Simulation summary

Within r²SCAN, the (C_O–Ta_Zr) defect complex in monoclinic ZrO2 (charge -1, on the O site with 4 Zr at 2.15 to 2.27 Å) (remark: such values missed their lab check) is found to have a ΔE_B(O 1s) w.r.t. perfect bulk (initial-state approx., 1 atom, 5.1 Å from defect center) of -0.31 eV.
Al on Hf's site next to Ta on Hf's site in monoclinic HfO2 (P21/c) (charge 0) was studied in r²SCAN (remark: such values missed their lab check), where its ΔE_B(O 1s) w.r.t. perfect bulk (initial-state approx., 1 atom, 1.0 Å from defect center) equals 0.15 eV, its ΔE_B(O 1s) w.r.t. perfect bulk (initial-state approx., 1 atom, 1.7 Å from defect center) equals -0.20 eV, its ΔE_B(O 1s) w.r.t. perfect bulk (initial-state approx., 1 atom, 2.4 Å from defect center) equals -0.27 eV, its ΔE_B(O 1s) w.r.t. perfect bulk (initial-state approx., 1 atom, 2.5 Å from defect center) equals 0.54 eV, its ΔE_B(O 1s) w.r.t. perfect bulk (initial-state approx., 1 atom, 2.7 Å from defect center) equals -0.31 eV and its initial-state O 1s BE shift vs. pristine bulk (one atom at 2.9 Å from the defect center, lower-valued of 2 distinct environments there) equals -0.30 eV.
F on O's site next to a vacancy of O in ZrSiO4 (I41/amd) (charge +3) was studied in r²SCAN (remark: such values missed their lab check), where its initial-state O 1s BE shift vs. pristine bulk (one atom at 3.3 Å from the defect center, lower-valued of 2 distinct environments there) equals 0.83 eV, its initial-state O 1s core-level binding energy shift relative to the pristine crystal for an atom 3.3 Å from the defect center (higher value of 2 inequivalent site types at that distance) equals 0.98 eV, its ΔE_B(O 1s) w.r.t. perfect bulk (initial-state approx., 1 atom, 3.5 Å from defect center) equals 0.86 eV, its initial-state E_B(defective) − E_B(pristine) for Si 2p, averaged over 2 atoms 3.6 Å from the defect center equals 1.29 eV, its ΔE_B(O 1s) w.r.t. perfect bulk (initial-state approx., 1 atom, 3.9 Å from defect center) equals 0.96 eV and its ΔE_B(O 1s) w.r.t. perfect bulk (initial-state approx., 1 atom, 4.0 Å from defect center) equals 0.55 eV.
Within r²SCAN, the (Al_Hf–Y_Zr) defect complex in ordered Hf0.5Zr0.5O2 (Pc, #7) (polar orthorhombic phase, Hf and Zr in alternate (001) planes, charge -2) (remark: such values missed their lab check) is found to have an initial-state O 1s core-level binding energy shift relative to pristine bulk for an atom 3.1 Å from the defect center (3rd highest value among 3 inequivalent site types at that distance) of -0.79 eV, an initial-state O 1s core-level shift (ΔBE) from pristine bulk for one atom in the shell 3.1 Å from the defect center, ranked 2nd of the shell's 3 site classes by decreasing value of -0.52 eV, an initial-state O 1s core-level binding-energy shift relative to the perfect crystal (single atom 3.1 Å from the defect center, highest value among 3 inequivalent sites at that distance) of -0.37 eV, a ΔE_B(O 1s) w.r.t. perfect bulk (initial-state approx., 1 atom, 3.4 Å from defect center) of -0.48 eV, a ΔE_B(O 1s) w.r.t. perfect bulk (initial-state approx., 1 atom, 3.8 Å from defect center) of -0.34 eV and a ΔE_B(O 1s) w.r.t. perfect bulk (initial-state approx., 1 atom, 3.9 Å from defect center) of -0.42 eV.